DFT results

At the DFT (PBEsol) level, FeO₃P [No. 160] ((0001) plane strained biaxially by -1.5%, remaining dimensions unchanged) shows a max. atomic spin moment m_s of 3.714 μB and a ⟨σ_∥⟩ (tension positive) of -4.898 GPa.
At the DFT (r2SCAN) level, CsF₇Ni₂ [No. 65] shows a max. atomic spin moment m_s of 2.100 μB.